DFT results

## Sr3GeCl2 (Immm)
HSE results
calculated band gap: 0.40 eV

## Ag1 Ba2 Ga3 Pd4 (P-4m2)
r²SCAN results
plasma frequency: 4.25 eV
rms Fermi velocity: 5.67 ×10⁵ m/s
resistivity times mean free path: 16.3 ×10⁻¹⁶ Ω m²
lowest plasma frequency: 3.06 eV
highest plasma frequency: 4.74 eV
resistivity times mean free path along best axis: 13.2 ×10⁻¹⁶ Ω m²

## Fe2 Pd8 Zn1 (C2/m)
r²SCAN results
states at the Fermi level: 0.51 per eV per atom

## Ce1 Rb1 Se4 (P4/nbm)
r²SCAN+rVV10 results
field gradient Vzz (Rb): -2.96 ×10²¹ V/m²
field gradient's asymmetry (Rb): 0.00
quadrupole coupling size (Rb): 9.56 MHz
highest NQR line (Rb): 4.78 MHz
field gradient Vzz (Se): 54.2 ×10²¹ V/m²
field gradient's asymmetry (Se): 0.07

## Ca6V2N6H (R-3)
r²SCAN results
field gradient Vzz (H): -0.05 ×10²¹ V/m²
field gradient's asymmetry (H): 0.69
quadrupole coupling size (H): 0.0035 MHz
highest NQR line (H): 0.0032 MHz

## KLi2TiCl6 (P-1)
r²SCAN+U+rVV10 shifted to the HSE06 gap results
refractive index at long wavelengths: 1.68
electronic permittivity: 2.84
refractive index at 589 nm: 1.72
birefringence at long wavelengths: 0.031
birefringence at 589 nm: 0.039
onset of direct absorption at 1 per μm: 2.95 eV

## Ba1 F6 V1 (P-1)
r²SCAN+U results
elastic constant (C45): 4.8 GPa
elastic constant (C46): 5.3 GPa
elastic constant (C56): 2.9 GPa

## Ge3 Mg6 Sr2 (P-62m)
r²SCAN results
formation energy: -0.38 eV/atom